Calculated properties

TaNbAsP(010) surface (Imm2), 6.8 Å slab / PBEsol / work function φ 4.74 eV